Simulation summary

Q: What does rev-vdW-DF2 give for the reaction CHCHCHCH* + O* → CHCHCHC* + OH* on Ru(0001) (remark: this method missed its lab check)?
A: The E<sub>a</sub> relative to separately adsorbed reactants is 1.47 eV.

Q: What does HSE06 ΔSCF on r2SCAN+rVV10 geometries give for a Co atom (bonded to 5 C and Co; one of 2 alike) of intact adsorbed dicobalt hexacarbonyl tert-butylacetylene on bare a-InGaZnO<sub>4</sub> surface (surface coverage 0.86 nm⁻²) (remark: its lab check passed, but had no case like this; one small patch, and a learned potential made the glass; its calibration, in a metal, may not carry over; less sure for a transition metal in a compound)?
A: The Co 2p3/2 core-level binding energy (CLBE, from the surface's pre-adsorption vacuum level, aligned to one measured peak) is 786.63 eV.

Task: estimate the r2SCAN+rVV10 result for (1-ethyl-1,4-cyclohexadiene)(ethylbenzene)ruthenium adsorbed on a full inhibitor layer of ethanol (bound by EtOH → C2H5O* + ½ H2; 6.7 per nm²), less one molecule per cell, on clean TiN(100) surface (1.78 nm² surface unit cell) (remark: its electronic state is in doubt).
Answer: shortest intermolecular H···H contact (molecule to inhibitor) 2.11 Å, Δz of the precursor's Ru from the undisturbed layer's top heavy atom, positive above it 2.5 Å and Bader charge of the adsorbate 0.02 e

Q: What does r2SCAN give for P-4m2 Si<sub>3</sub>Ge with 1.9×10²⁰ In atoms/cm³ occupying 1.56% of the Ge positions (ordered alloy supercell, periodic charge-neutral doping, pristine r2SCAN lattice constants, SOC not included) (remark: the same calculation in HSE06 missed its lab check)?
A: The computed ΔE<sub>g</sub> on doping (host-like band edges) is -0.057 eV.

Task: estimate the rev-vdW-DF2 result for hexafluoroacetylacetone (enol) adsorbed on W(110), with half a layer of O in threefold hollows (2×1) (coverage 0.88 × 10¹⁴ cm⁻², molecular state) (remark: not checked against measurements).
Answer: electronic adsorption energy ΔE<sub>ads</sub>, exothermic negative -1.16 eV

Task: estimate the r2SCAN on HSE06 geometries result for the oxygen–phosphorus complex (O<sub>i</sub>–P<sub>Si</sub>) in 4H-silicon carbide (4H polytype, charge 0, spin 1/2, on the hexagonal site of Si, about Cs symmetry, nucleus: C with 4 Si at 1.88 to 1.90 Å, 3.52 Å from the atom with the most spin, mean of 2 alike) (remark: this charge is never the stable one).
Answer: net unpaired spin inside the atomic Voronoi polyhedron 0.005 electrons

Q: What does transition-state theory on ωB97M-V//r2SCAN+rVV10 give for the reaction O-H* + Hf(MeCp)2Me2 → O-Hf(MeCp)Me2* + MeCpH (Hf(MeCp)2Me2 = dimethylbis(methylcyclopentadienyl)hafnium) at a full inhibitor layer of aniline (bound by aniline + OH* → C6H6N* + H2O; 4.2 per nm²), less one molecule per cell, on a-HfO<sub>2</sub> (6.7 OH/nm²) (cell footprint 1.19 nm², gas pressure set to 10 Pa) (remark: not checked against measurements; a surface atom is drawn up, over an unknown barrier; an unconfirmed saddle; one patch of a glass that a learned potential made; with estimated vibrations)?
A: The log10 of the rate constant from the adsorbed state in s⁻¹ at 250 °C is -18.0.

Task: estimate the r2SCAN result for the oxygen–oxygen complex (O<sub>i</sub>–O<sub>i</sub>) in alpha-quartz silica (P3<sub>2</sub>21, trigonal) (charge +1, C1 but nearly C2 symmetry, local vibrational mode: the only one, mainly a stretch of O-O) (remark: its lab check passed, but had no case like this).
Answer: harmonic wavenumber shift Δν̃ of the doubly ¹⁸O-labeled defect relative to the ¹⁶O/¹⁶O defect -97.7 1/cm

Task: estimate the rev-vdW-DF2//r2SCAN+rVV10 result for the reaction GeH4(g) + Cl* → H* + GeH3Cl(g) (exchange with a surface group; the two bonds swap partners) at a surface Si atom on Cl-passivated Si(001)-(2×1) with one P atom immediately below the reaction site (surface cell area 2.36 nm²) (remark: not checked against measurements; a lower path may exist; includes a rearrangement after desorption).
Answer: effective energy barrier including the desorption step (largest climb from any state to any later state) 1.36 eV

Task: estimate the r2SCAN+rVV10//rev-vdW-DF2 result for PdF<sub>3</sub> (palladium trifluoride) (R-3c, rhombohedral) (remark: not checked against measurements; counts from a falsely ferromagnetic state of an element; open d shells are described poorly without a U).
Answer: harmonic formation enthalpy at 298 K relative to solid Pd and gaseous F<sub>2</sub> at 1 bar -1.476 eV atom⁻¹

Q: What does r2SCAN+rVV10 give for one K atom on a substrate-free GaS single layer with an isolated S vacancy in the uppermost S plane (at the transition state for crossing the sheet)?
A: The h above the central plane of the sheet is -2.43 Å, the K Bader charge is 0.78 e, the Hirshfeld atomic spin moment, K is 0.04 Bohr magnetons, the net spin magnetization is 1 Bohr magnetons, the nearest-neighbor K–S distance is 2.73 Å and the energy cost of deforming the sheet is 4.72 eV.

Task: estimate the r2SCAN+rVV10 on rescaled rev-vdW-DF2 geometries result for substitutional C on the Ta site 3.7 Å below the N-terminated ε-TaN(10-11) surface (relaxed C position: off-site) (remark: the same calculation in rev-vdW-DF2 missed its lab check on pure metals; metastable, as a structure with a displaced host atom lies over 1 eV lower).
Answer: substitution energy E<sub>subst</sub> with CH<sub>4</sub> gas minus 2 H<sub>2</sub> as the C source and solid Ta as the Ta sink 8.94 eV

Q: What does r2SCAN give for La/F co-substituted polar orthorhombic Hf<sub>0.5</sub>Zr<sub>0.5</sub>O<sub>2</sub>, La at 3.12% of the cation sublattice and F at 1.56% of the anion sublattice (0 GPa, Zr<sub>16</sub>Hf<sub>15</sub>LaO<sub>63</sub>F quasirandom supercell, single configuration, single domain, 1-axis on the long axis, 3-axis on the polarization vector as defined from cubic fluorite) (remark: not checked against measurements)?
A: The C11 is 349 GPa, the C22 is 391 GPa, the C33 is 380 GPa, the C23 is 130 GPa, the C13 is 103 GPa and the C12 is 137 GPa.

Q: What does r2SCAN-D4//ωB97X-D3(BJ) give for the gas-phase dissociative electron attachment e⁻ + BBr3 → BBr2⁻ + Br (remark: not checked against measurements)?
A: The minimum energy thermochemically required for the reaction at 0 K is 2.74 eV.

Task: estimate the PBE0-D3(BJ)//ωB97X-D3(BJ) result for the gas-phase insertion pathway from GeH<sub>4</sub> + GeH<sub>2</sub> to GeH<sub>3</sub>GeH<sub>3</sub> (remark: the same calculation in ωB97M-V missed its lab check on activation energies; part of the path wasn't followed, so the barrier may be higher).
Answer: ΔH‡ (298 K, singlet, vs. separated reactants) -50.2 kJ mol⁻¹

Q: What does r2SCAN ΔSCF on r2SCAN+rVV10 geometries give for a Mg atom (bonded to 3 C, and to Co and Si of the surface) of intact adsorbed MgCp2 on adsorbate-free (111) surface of CoSi<sub>2</sub> with Si/Co/Si as its top three atomic layers (surface coverage 0.91 nm⁻²) (remark: not checked against measurements; partly dissociated, with a bond stretched by over 18%)?
A: The core-level Mg 2p3/2 binding-energy shift (relative to Mg bonded to 10 C in gaseous MgCp2, after adding the adsorbate-free surface's work function) is -0.82 eV, the initial-state part of the Mg 2p3/2 shift (relative to Mg bonded to 10 C in gaseous MgCp2, after adding the adsorbate-free surface's work function) is 1.77 eV and the final-state (screening) part of the Mg 2p3/2 shift (relative to Mg bonded to 10 C in gaseous MgCp2, after adding the adsorbate-free surface's work function) is -2.59 eV.